First-principles data

CaLa₅ (space group P4/mmm) | MACE-MPA-0 (machine-learned potential) | bulk modulus: 25 GPa